| Compound | Symmetry | System | Method | Computed largest energy gap near the Fermi level [eV] | Computed energy separation between the highest filled and lowest empty states [eV] |
|---|---|---|---|---|---|
| Ga4Al3P7 | Imm2, orthorhombic | Ge substitutional on Ga (Ge_Ga) (site 1 of 2), 1/8 substitution | r²SCAN+D3(BJ)-ATM | 1.444 | 0.000 |